First-principles data

| compound | space group | functional | remark | mixing energy relative to Rb₅CuSb₂ and Rb₅CuBi₂ in the R3̄m structure [meV/atom] |
|---|---|---|---|---|
| Rb₅CuBiSb | R3m, #160 | rSCAN | doubtful: it includes the strain energy of another functional's geometry | 0.574 |